CdCu2SiSeS3 [Pmn2_1, No. 31] was studied in HSE, where its calculated band gap equals 2.1 eV.